DFT results

AM05 run on cubic CaF2, +3.38% shear deformation between [110] and [001] finished: softest optical mode frequency at q = 0 (negative if unstable) = 236.7 cm⁻¹
BEEF-vdW run on Na2MgSnSe4 (I-4), at a pressure of 1 GPa finished: softest optical mode frequency at q = 0 (negative if unstable) = 26.96 cm⁻¹
DFT-PBEsol run on Ag2CdGeS4 (I-4), (001) biaxial strain, ε = +1.5% finished: softest optical mode frequency at q = 0 (negative if unstable) = 27.70 cm⁻¹
DFT (r2SCAN) run on Cu2GeSTe2 (Imm2), +3% uniaxial strain along [001], other dimensions held finished: softest optical mode frequency at q = 0 (negative if unstable) = 55.36 cm⁻¹
PET-MAD-S 1.6 (machine-learned potential) run on InGa5As3Sb3 (P3m1), (0001) biaxial strain, ε = +2.4% finished: softest optical mode frequency at q = 0 (negative if unstable) = 31.57 cm⁻¹
SevenNet-0 (machine-learned potential) run on CoAl3 (Cmcm) finished: softest optical mode frequency at q = 0 (negative if unstable) = 100.6 cm⁻¹
r²SCAN+rVV10 run on Ge3S2SeTe3 (R3), in the Hf3S2SeTe3 lattice finished: softest optical mode frequency at q = 0 (negative if unstable) = -179.8 cm⁻¹
DFT-PBEsol run on Cd2SnGeN4 (I-4), in the Zn2SnGeN4 lattice finished: softest optical mode frequency at q = 0 (negative if unstable) = 78.63 cm⁻¹